Calculated properties

Calculations on HgRb4C16 (P-3m1) with r2SCAN, from the optical spectrum yield a plasma energy of the free electrons of 2.48 eV.
With r2SCAN+rVV10, from the optical spectrum, we obtain for TlCsI3 (Cm) a plasma energy of the free electrons of 3.09 eV.
Calculations on Al3BaGe (I4mm) (wavelength: 200, thickness: 10) with r2SCAN, from the optical spectrum yield a plasma energy of the free electrons of 4.31 eV.
With r2SCAN, from the optical spectrum, we obtain for Mg4Sr (I4/mmm) a plasma energy of the free electrons of 6.42 eV.
With r2SCAN, from the optical spectrum, we obtain for Nb2CaBaO6 (Imm2) a plasma energy of the free electrons of 4.45 eV.
With r2SCAN, from the optical spectrum, we obtain for LuNiP (I41md) a plasma energy of the free electrons of 4.04 eV.
Calculations on Pd2MgLiSb2 (P-4m2) with r2SCAN, from the optical spectrum yield a plasma energy of the free electrons of 6.59 eV.
Calculations on YBF (Cmcm) with r2SCAN+rVV10, from the optical spectrum yield a plasma energy of the free electrons of 4.15 eV.
Calculations on Al3Ga2Sc (P4/mmm) with r2SCAN, from the optical spectrum yield a plasma energy of the free electrons of 5.87 eV.
Calculations on Zn6Rh4Sr (P-6m2) (wavelength: 633, thickness: 10) with PBEsol, from the optical spectrum yield a plasma energy of the free electrons of 3.82 eV.
With r2SCAN, from the optical spectrum, we obtain for Pt2ZrLi (Fm-3m) a plasma energy of the free electrons of 7.20 eV.
With r2SCAN, from the optical spectrum, we obtain for Pt3Ge2 (Cmcm) a plasma energy of the free electrons of 5.30 eV.
With r2SCAN, from the optical spectrum, we obtain for Pt3Mg3Ge2Sb (I-4m2) a plasma energy of the free electrons of 6.04 eV.
With r2SCAN, from the optical spectrum, we obtain for B2 AuY (Pm-3m) a plasma energy of the free electrons of 5.55 eV.
With PBEsol, from the optical spectrum, we obtain for Sc4GeSi3 (Pmm2) (wavelength: 633, thickness: 10) a plasma energy of the free electrons of 3.85 eV.
Calculations on InSn4 (Cmmm) with r2SCAN, from the optical spectrum yield a plasma energy of the free electrons of 9.00 eV.